intermetallic LiMg2Pd in Fm-3m, (1 1 0) slab by RPBE => adsorption energy of H by RPBE -0.22 eV, adsorption energy of CO by RPBE -0.73 eV, adsorption energy of H less that of CO by RPBE 0.51 eV
intermetallic MnCo in P4/mmm, (0 0 1) slab by RPBE => adsorption energy of H by RPBE -0.18 eV